First-principles data

According to evGW@r²SCAN, lead(II) selenide in I4/mmm, #139 has a calculated band gap Eg of 0.75 eV. As measured, PbSe (phase not stated) has a band gap of 0.27 eV (300 K, at L point).